First-principles data

[DFT (PBEsol)] CuSn2GaO4 in C2/m, #12: volume = 13.8 Å³ per atom
[DFT (PBEsol)] ZrNiGa in P-62m, #189: volume = 15.3 Å³ per atom
[rVV10] GeSSe in Pmm2, #25 (remark: doubtful: it relaxed to a cell whose proportions differ from the given one's by over 8%): volume = 24.9 Å³ per atom
[HSE06 hybrid DFT] Pb2TiSnO6 in Pmm2: volume = 13.2 Å³ per atom
[optB88-vdW] Cu2Ag2TiTe4 in C2, #5: volume = 26.8 Å³ per atom
[PET-OMat-S+D3(BJ) (machine-learned potential)] Sb2SSe2 in Cm, #8: volume = 25.7 Å³ per atom
[SevenNet-0 (machine-learned potential)] Sc2IrRu3As4 in C222, #21: volume = 17.1 Å³ per atom
[r2SCAN+D3(BJ)] Li5AgCu in Imm2, #44: volume = 15.0 Å³ per atom